DFT results

Compound, Space group, Case, Functional, Remark, Result
B2NAs, P-4m2, +1% biaxial (110) strain at constant perpendicular cell length, DFT-PBEsol, -, elastic strain energy 2.851 meV/atom; average in-plane stress (σxx + σyy)/2 (tensile > 0) 4.966 GPa
Ba2TiSnO6, P4mm, under biaxial strain of +0.5% in the (001) plane, PET-MAD-S 1.6 (machine-learned potential), -, elastic strain energy 0.685 meV/atom; average in-plane stress (σxx + σyy)/2 (tensile > 0) 1.597 GPa
Rh5B4, P63/mmc, "+2% uniaxial strain along [11-20], other dimensions held", MACE-MPA-0 (machine-learned potential), -, "elastic strain energy 4.794 meV/atom; σ (uniaxial, tension positive) 6.799 GPa"
CuAl5, P-3m1, -1.5% axial strain in the [0001] direction, MACE-MPA-0 (machine-learned potential), -, "elastic strain energy 0.751 meV/atom; σ (uniaxial, tension positive) -1.050 GPa"
GeSiO4, P21/c, +1% uniaxial strain along [100], PET-OMAD-S (machine-learned potential), -, "elastic strain energy 0.849 meV/atom; σ (uniaxial, tension positive) 3.184 GPa"
GaS, -, "2D slab, biaxial strain ε∥ = +1.2%", DFT (LDA), -, "elastic strain energy 2.729 meV/atom; average in-plane stress σ2D (+ tensile, − compressive) 1.296 N/m"
KInOSe, Pmm2, "uniaxially strained by +2.4% along [100], zero transverse strain", MACE-MPA-0 (machine-learned potential), -, "elastic strain energy 3.131 meV/atom; σ (uniaxial, tension positive) 1.587 GPa"
ordered Rb0.4K0.6Cl, C2/m, under biaxial strain of -2% in the (001) plane, DFT-PBEsol, -, elastic strain energy 3.163 meV/atom; average in-plane stress (σxx + σyy)/2 (tensile > 0) -0.729 GPa
NaAuC2N2, R-3, under biaxial strain of +1% in the (0001) plane, SevenNet-l3i5 (machine-learned potential), -, elastic strain energy 0.265 meV/atom; average in-plane stress (σxx + σyy)/2 (tensile > 0) 0.228 GPa
GdScO3, Pnma, +3% biaxial (001) strain at constant perpendicular cell length, rigid-ion Morse (force field), -, elastic strain energy 24.37 meV/atom; average in-plane stress (σxx + σyy)/2 (tensile > 0) 9.436 GPa
Cu15Al4, P4/mmm, under biaxial strain of -1% in the (001) plane, EAM (force field), -, elastic strain energy 0.969 meV/atom; average in-plane stress (σxx + σyy)/2 (tensile > 0) -1.279 GPa
Co2Pt2PdNi, C2/m, under biaxial strain of +1% in the (001) plane, EAM (force field), -, elastic strain energy 2.038 meV/atom; average in-plane stress (σxx + σyy)/2 (tensile > 0) 2.524 GPa
Ga2NP, P-4m2, -3.6% uniaxial strain along [100], DFT-PBE, -, "elastic strain energy 12.00 meV/atom; σ (uniaxial, tension positive) -6.833 GPa"
Ba4MgZnAs4, I222, under biaxial strain of -1.5% in the (001) plane, PET-OMat-S (machine-learned potential), -, elastic strain energy 3.316 meV/atom; average in-plane stress (σxx + σyy)/2 (tensile > 0) -1.135 GPa
Sc4InAlN6, C2/m, -1% axial strain in the [001] direction, DFT-r2SCAN, -, "elastic strain energy 1.369 meV/atom; σ (uniaxial, tension positive) -3.973 GPa"
ordered In1.5Ga0.5O3, R3, +1.2% axial strain in the [0001] direction, PET-MAD-S 1.6 (machine-learned potential), -, "elastic strain energy 1.032 meV/atom; σ (uniaxial, tension positive) 2.311 GPa"
CrF3, R-3c, +1.2% biaxial strain in the (0001) plane, SevenNet-l3i5 (machine-learned potential), -, elastic strain energy 0.404 meV/atom; average in-plane stress (σxx + σyy)/2 (tensile > 0) 0.432 GPa
Sr2BiAsO6, I4/m, -4.5% biaxial (001) strain at constant perpendicular cell length, PET-OMat-S+D3(BJ) (machine-learned potential), -, elastic strain energy 58.64 meV/atom; average in-plane stress (σxx + σyy)/2 (tensile > 0) -16.98 GPa
TiO2, P3_121, +1% axial strain in the [11-20] direction, DFT-r2SCAN, -, "elastic strain energy 0.324 meV/atom; σ (uniaxial, tension positive) 0.523 GPa"
Ge, P4_32_12, "uniaxially strained by +2.4% along [110], zero transverse strain", CHGNet 0.3.0 (machine-learned potential), doubtful: it relaxed to a cell whose proportions differ from the given one's by over 8%, "elastic strain energy 1.627 meV/atom; σ (uniaxial, tension positive) 1.100 GPa"
Ta3SnS6, P6_3/mcm, under biaxial strain of -2.4% in the (11-20) plane, MACE-MPA-0 (machine-learned potential), -, elastic strain energy 10.02 meV/atom; average in-plane stress (σxx + σyy)/2 (tensile > 0) -3.200 GPa
RuCoAl2, I4/mmm, -1% axial strain in the [100] direction, MACE-MPA-0 (machine-learned potential), -, "elastic strain energy 1.191 meV/atom; σ (uniaxial, tension positive) -3.012 GPa"
Cs3Rb3O2Br2, Fmmm, +1.5% biaxial strain in the (001) plane, SevenNet-l3i5 (machine-learned potential), -, elastic strain energy 1.707 meV/atom; average in-plane stress (σxx + σyy)/2 (tensile > 0) 0.464 GPa
RuPd2NiGe2, P-4m2, +1% biaxial (001) strain at constant perpendicular cell length, PET-MAD-S 1.6 (machine-learned potential), -, elastic strain energy 3.081 meV/atom; average in-plane stress (σxx + σyy)/2 (tensile > 0) 3.348 GPa